Calculated properties

B3LYP-D4/C-PCM run on first intermediate in the aqueous cleavage of the Si-O bond of Si(C6H5)(OH)2-OSiH3 (a cluster model of a low-k film or a silane's monolayer) by H3PO4, 3 further explicit waters, etchant at 1 mol/L, associative path; at this point: adduct finished: internuclear distance of the scissile Si–O bond to the leaving group = 1.737 Å